HSE gives germanium at the boron position (site 3 of 3) in AlBP2 (space group No. 156) (1 in every 9 substituted) (remark: doubtful) a net spin moment of the cell of 0.500 μB and a largest spin moment on one atom of 0.072 μB.